DFT results

compound  system  theory  remark  shortest bond from adsorbate Zr to surface Ta [angstrom]
ZrCl₄ on an otherwise clean Ta(110) surface  non-dissociative adsorption, θ = 0.81 nm⁻²  vdW-DF2  partly dissociated, with a bond stretched by over 18%  2.65